With BLYP, we obtain for Ti2PtAl3 (P6_3/mmc) (remark: doubtful) a ΔHf of -0.68 eV/atom.
Calculations on PtGaGe (F-43m) with r2SCAN+SOC yield a ΔHf of -0.47 eV/atom.
Calculations on Ba2IrO4 (I4/mmm) with MACE-MPA-0 (machine-learned potential) yield a ΔHf of -2.01 eV/atom.
Calculations on V4ZnGeC2 (P-6m2) with PBEsol yield a ΔHf of -0.50 eV/atom.
Calculations on FeRu3CoNi2 (Amm2) with r2SCAN (remark: doubtful) yield a ΔHf of 0.17 eV/atom.
Calculations on BaO4 (C2/c) with SevenNet-0 (machine-learned potential) (remark: doubtful: it relaxed to a cell whose proportions differ from the given one's by over 8%) yield a ΔHf of -1.16 eV/atom.
With rev-vdW-DF2, we obtain for Hf3S5Se (Cm) a ΔHf of -1.66 eV/atom.
Calculations on TaTi2Cr3P3 (Amm2) with r2SCAN yield a ΔHf of -0.87 eV/atom.
With r2SCAN+D3(BJ)-ATM, we obtain for RbAuO (I4/mmm) a ΔHf of -0.95 eV/atom.
With HSE06, we obtain for ordered Hf0.5Ti0.5Nb0.5Ta0.5C2 (P-1) (remark: doubtful: it includes the strain energy of another functional's geometry) a ΔHf of -0.91 eV/atom.
Calculations on Ga2AlB2P5 (Cm) with r2SCAN yield a ΔHf of -0.38 eV/atom.
Calculations on ordered BaIn2.5Al0.5Ga (P-4m2) with WC (remark: doubtful: it includes the strain energy of another functional's geometry) yield a ΔHf of -0.43 eV/atom.
With HSE06, we obtain for Au3Ag8 (C2/m) (remark: doubtful: it includes the strain energy of another functional's geometry) a ΔHf of -0.05 eV/atom.
Calculations on AgZn2GaS2Se2 (Cm) with HSE06 yield a ΔHf of -0.70 eV/atom.
With r2SCAN, we obtain for Ti8Al2C3N3 (P-3m1) a ΔHf of -1.29 eV/atom.
Calculations on SrEuMg2Bi4 (Cmcm) with PBEsol yield a ΔHf of -0.62 eV/atom.